compound	symmetry	case	theory	remark	result
Ga4ScAlN6	Cm	-	PBE	-	bulk modulus K 167 GPa
HFeSe2	Pnma	(100) surface, 6.0 Å film	PBEsol	doubtful	extent of the slab's atomic coordinates along the surface normal 4.953 angstrom; shortest interatomic distance 1.565 angstrom
Zn5Se2Te3(11-20) surface	No. 160	4.2 Å thin film	PBEsol	-	E_vac − E_VBM 5.51 eV
SnTiZrBa3O9	No. 38	-	SevenNet-0 (machine-learned potential)	-	maximum zone-centre vibrational frequency of the computational cell 722.7 cm⁻¹